First-principles data

According to HSE06 ΔSCF, an N atom (bonded to 2 Al at 1.90 to 1.92 Å and 2 Ga at 1.96 to 1.97 Å; 6.1 Å into the Al0.25Ga0.75N from the interface at the N face (000-1) of Al0.25Ga0.75N) in a stack of Al2O3 on (0001) Al0.25Ga0.75N (remark: atoms' shifts narrowly missed their lab check; one small model of the interface; the glass has partly ordered) has a N 1s binding energy shift relative to the average inside the Al0.25Ga0.75N layer of 0.00 eV. At the DFT-HSE06 level, the Ta_i defect in Al7 N8 Sc1 [Cm] (atomically ordered alloy) (remark: a lower state may be missing; this method missed its lab check on levels) shows a photoluminescence linewidth at room temperature for recombination of a valence-band hole with the defect in charge state +2 of 0.58 eV. At the optB88-vdW//rev-vdW-DF2 level, a (210)-oriented surface of Al3Sc (scandium trialuminide) [Pm-3m] (outer planes as cut: AlSc/Al2/AlSc/Al2 at depths of 0.0/0.9/1.8/2.7 Å) (remark: not checked against measurements) shows a vacuum work function of 3.38 eV. According to r2SCAN on r2SCAN+rVV10 geometries, a C atom (in C5H2F5O2; bonded to 2 C and O; one of 2 alike) of reacted hexafluoroacetylacetone (enol) (split into C5H2F5O2 (on Ti) and F (on Ti)) on bare TiN(100) surface (adsorbed at a surface density of 0.86 × 10¹⁴ per cm²) (remark: other products may be lower) has a ground-state partial charge on C from Bader analysis of 0.71 e, a q_Bader(C) with the core hole (hole charge included) of -0.67 e and a screening electrons gained by the adsorbate with the core hole (Bader count, which overstates charge transfer) of 0.73. According to DFT-r2SCAN, the Ti_Mo–Ti_Mo defect pair in Mo (molybdenum) [Im-3m] (108-site supercell, 2.79 Å apart, on lattice sites 2.73 Å apart, sharing no host neighbours) (remark: this method missed its lab check on indium's pairs in Cu and Ag) has a pair binding energy (positive when binding is favorable) of -0.235 eV. According to r2SCAN on HSE06 geometries, the Ta_Si defect in beta-silicon nitride [P6_3/m] (charge 0, spin 1/2, about Cs symmetry, nucleus: Si with 4 N at 1.70 to 1.73 Å, 3.2 Å from the atom with the most spin) has a N↑ − N↓ in the atom's Voronoi cell of 0.007 electrons. According to PBE0-D3(BJ)//ωB97X-D3(BJ), an intermediate of the gas-phase ligand exchange Ir(MeCp)(cod) + AlH3 → IrH(cod) + AlH2(MeCp) (singlet, with both the old and the new bonds; cod: 1,5-cyclooctadiene) (remark: not checked against measurements) has an enthalpy relative to the separated reactants at 298 K of -84.3 kJ/mol. At the scalar-relativistic r2SCAN level, a neutral B atom interacting with a neutral Fe atom in vacuum (collision: head-on, energy: CM frame, electronic state: lowest found) (remark: not checked against measurements) shows a distance of closest approach at 1000 eV of 0.3127 angstrom and a distance of closest approach at 3000 eV of 0.1918 angstrom. According to PBE0-D3(BJ)//ωB97X-D3(BJ), the gas-phase dissociative electron attachment e⁻ + AlCl2(NEt2) → AlCl2⁻ + NEt2 (remark: not checked against measurements) has a thermochemical threshold at 0 K of 1.51 eV. At the DFT-r2SCAN level, Pca21-phase ZrO2 doped with 6.25% La and 3.12% Ce (cation-site basis) and containing 1.56% compensating O vacancies (O-site basis) (zero external stress, random alloy modelled by one Zr29La2CeO63 SQS) (remark: not checked against measurements) shows a cell parameter a of 5.319 angstrom, a b-axis lattice constant of 5.112 angstrom and a c of 5.164 angstrom. At the rev-vdW-DF2 level, Ru(0001) with adsorbed CH3NC(CH3)NC (remark: this method missed its lab check) shows a formation energy (gas-phase references: CH4, NH3, H2) of 3.69 eV. At the DFT-HSE06 level, wurtzite AlN with Mg on 25% of the cation sites and Hf on 25% of the cation sites, with the dopants confined to every second basal plane (stress-free, Al24Mg12Hf12N48 cell) (remark: the same calculation in r2SCAN+rVV10 missed its lab check) shows a piezoelectric coupling coefficient kt^2 of 18.4 %. At the r2SCAN+rVV10 level, wurtzite AlN with 16.7% B on the cation sublattice ((0001) film, in-plane biaxial strain -1%, a single quasi-random Al40B8N48 configuration) (remark: this method missed its lab check) shows an ion-clamped dielectric constant perpendicular to c of 4.31 and a high-frequency dielectric constant parallel to the c axis of 4.53. According to DFT-HSE06, the Ga_Al defect in alpha-aluminium oxide [R-3c] (charge +1, spin 1/2, about C1 symmetry, nucleus: Al with 6 O at 1.85 to 1.97 Å, 3.33 Å from the atom with the most spin) (remark: the isotropic part lacks core polarization) has a principal ²⁷Al hyperfine coupling of smallest magnitude of -7.71 MHz, an intermediate-magnitude principal value of the ²⁷Al hyperfine tensor of -9.47 MHz and a largest-magnitude principal component of A(²⁷Al) of -9.84 MHz. According to harmonic transition-state theory on optB88-vdW//rev-vdW-DF2, the reaction BN* → B* + N* on Ni-terminated δ-Ni2Si(100) (axes b < a < c) (remark: the same calculation in rev-vdW-DF2 missed its lab check on barriers; the saddle has no imaginary mode on a rigid slab; the surface itself rearranges) has a decadic logarithm of the forward rate coefficient in s⁻¹ at 200 °C of -6.0, a decadic logarithm of the forward rate coefficient in s⁻¹ at 300 °C of -2.7, a decadic logarithm of the forward rate coefficient in s⁻¹ at 400 °C of -0.4 and a log10 of the reverse rate constant in s⁻¹ at 300 °C, per site at unit coverages of 7.9. According to DFT-r2SCAN, an In atom (bonded to 5 O; 3.63 Å from the defect) at interstitial H (charge -1; as a hydroxyl; nearest metals Zn at 2.0 Å, Zn at 2.2 Å, Zn at 2.6 Å, In at 2.6 Å and Zn at 2.7 Å) in In-Zn-O in the amorphous phase (In:Zn at. ratio 1:3) (remark: such values missed their lab check, which had only other elements; a learned potential made the glass; it may ionize in a larger cell; metals trap two of the electrons, and in HSE06 such forms are almost never as stable as charge +1) has a ¹¹⁵In NQCC (C_Q) of 240 MHz and an electric field gradient asymmetry parameter of 0.67.